compound, method, work of separation [J m⁻²], shortest interfacial contact distance [Å], Φ(film) − Φ(substrate) [eV]
hexagonal V2AlC(0001)/rhombohedral Ni3C(01-12) stack, r²SCAN+rVV10, 4.95, 2.23, 0.343
P63/mmc Mg(0001) on Pm-3m YZn(100), r²SCAN+rVV10, 1.87, 2.55, -0.491